Simulation summary

formula; space group; system; method; result
orthorhombic Si2CN4; Aea2, No. 41; iridium dopant on a silicon site (Ir_Si); DFT-r2SCAN; "Bader charge of the Ir atom in charge state +2 1.61 e; Bader charge of the Ir atom in charge state +1 1.51 e; Bader charge of the Ir atom in charge state 0 1.36 e; Bader charge of the Ir atom in charge state -1 1.14 e; Bader charge of the Ir atom in charge state -2 0.91 e; Bader charge of the Ir atom in charge state -3 0.66 e"
A-La2O3; -; iridium dopant on a lanthanum site (Ir_La); DFT-r2SCAN; "Bader charge of the Ir atom in charge state +4 2.36 e; Bader charge of the Ir atom in charge state +3 2.24 e; Bader charge of the Ir atom in charge state +2 1.99 e; Bader charge of the Ir atom in charge state +1 1.54 e; Bader charge of the Ir atom in charge state 0 1.21 e; Bader charge of the Ir atom in charge state -1 0.85 e"